Crystal; Functional; Remark; Result
a-Ge₄₃As₉Te₂₅Se₂₃ (at.%); r2SCAN with HSE06's shift; "a learned potential made the glass; this method failed a lab check: Tauc gap, between like materials"; computed Tauc gap 0.544 eV
amorphous Ge39Se40Te21; r2SCAN+rVV10; "a learned potential made the glass; this method failed its lab check; its conductivities tend to be low"; "Allen-Feldman thermal conductivity (100 K) 0.136 W/(m K); Allen-Feldman thermal conductivity (150 K) 0.144 W/(m K); Allen-Feldman thermal conductivity (200 K) 0.147 W/(m K); Allen-Feldman thermal conductivity (250 K) 0.149 W/(m K); Allen-Feldman thermal conductivity (400 K) 0.151 W/(m K); Allen-Feldman thermal conductivity (500 K) 0.151 W/(m K)"